Simulation summary

## ZnInAlTe4 [I-4]
SCAN results
remark: doubtful: it includes the strain energy of another functional's geometry
formation enthalpy: -0.47 eV atom⁻¹

## Sc2ZnGeN4 [I-4]
RPA@r2SCAN results
formation enthalpy: -0.95 eV atom⁻¹

## Ti3Te4 [R-3m]
r2SCAN+rVV10 results
formation enthalpy: -0.69 eV atom⁻¹

## BaRuCuGe2 [I-4m2]
revTPSS results
formation enthalpy: -0.35 eV atom⁻¹

## BeZnCd2SeTe3 [Amm2]
PBEsol results
formation enthalpy: -0.40 eV atom⁻¹

## VCu7 [Fm-3m]
r²SCAN results
formation enthalpy: 0.11 eV atom⁻¹

## ScAuAg2 [P4mm]
PBEsol results
formation enthalpy: -0.38 eV atom⁻¹

## In2Al2GaN4As [Imm2]
HSE06 results
remark: doubtful: it includes the strain energy of another functional's geometry
formation enthalpy: -0.44 eV atom⁻¹

## NbV2Ga3 [C2/m]
PET-OMAD-S (machine-learned potential) results
formation enthalpy: -0.24 eV atom⁻¹

## Cr2Te3Se [P21]
HSE06 results
formation enthalpy: -0.41 eV atom⁻¹

## SrGa2 [P6/mmm]
PET-OMat-S (machine-learned potential) results
formation enthalpy: -0.50 eV atom⁻¹

## YIrInGa4 [P4/mmm]
AM05+SOC results
remark: doubtful: it includes the strain energy of another functional's geometry
formation enthalpy: -0.55 eV atom⁻¹

## ordered HgS0.5Se0.5 [P6_3mc]
r²SCAN results
formation enthalpy: -0.23 eV atom⁻¹

## TiNbRu2 [Cmcm]
HSE06 results
formation enthalpy: -0.66 eV atom⁻¹

## Al6GaN3As4 [R3m]
SevenNet-l3i5 (machine-learned potential) results
formation enthalpy: -0.44 eV atom⁻¹

## Cs2ZnH4 [I4/mmm]
r²SCAN results
formation enthalpy: -0.17 eV atom⁻¹

## Ta4Nb4CoRu [Cmmm]
PBEsol results
remark: doubtful: it relaxed to a cell whose proportions differ from the given one's by over 8%
formation enthalpy: -0.13 eV atom⁻¹

## Mg2NiCu [Fm-3m]
r²SCAN results
formation enthalpy: -0.06 eV atom⁻¹

## Ti4IrCu3 [P4mm]
LAK results
remark: doubtful: it includes the strain energy of another functional's geometry
formation enthalpy: -0.27 eV atom⁻¹

## Lu2TaNbO8 [I-4]
LDA results
remark: doubtful: it includes the strain energy of another functional's geometry
formation enthalpy: -3.52 eV atom⁻¹

## In4AlAs3Sb2 [R3m]
HSE06 results
formation enthalpy: -0.29 eV atom⁻¹

## Ir3S8 [R-3]
optB88-vdW results
formation enthalpy: -0.54 eV atom⁻¹

## Ta2HfSi3C6 [P3m1]
r²SCAN results
formation enthalpy: -0.10 eV atom⁻¹

## SrCu2Te2 [I4/mmm]
r2SCAN+D4 results
remark: doubtful: it includes the strain energy of another functional's geometry
formation enthalpy: -0.72 eV atom⁻¹